Calculated properties

| Crystal | Space group | Theory | Computed energy gap [eV] |
|---|---|---|---|
| BAl₃PSb₃ | R3m | MS2 | 0.00 |